Calculated properties

CuAl2 (I4/mcm), randomly placed interstitial N atoms, 11.9 per 100 lattice sites
functional: PBEsol
remark: a cell changed shape, which a film might not allow
shortest N–N distance: 4.34 Å
minimum N–Cu nearest-neighbor distance: 3.03 Å
minimum N–Al nearest-neighbor distance: 1.86 Å
shortest Cu–Cu distance: 2.34 Å
minimum Cu–Al nearest-neighbor distance: 2.46 Å
shortest Al–Al distance: 2.62 Å

amorphous Ta30Si45N25, melt-quenched
functional: PBEsol
remark: a learned potential made the glass
shortest N–N distance: 2.45 Å
d_min(N–Ta): 1.92 Å
d_min(N–Si): 1.70 Å
shortest Ta–Ta distance: 2.66 Å
d_min(Ta–Si): 2.41 Å
shortest Si–Si distance: 2.25 Å

zirconium nitride (Fm-3m), vacancies created by randomly removing N atoms, 24% of N sites, equivalent to 12.0 per 100 total lattice sites
functional: PBEsol
shortest N–N distance: 3.18 Å
minimum N–Zr nearest-neighbor distance: 2.18 Å
shortest Zr–Zr distance: 3.07 Å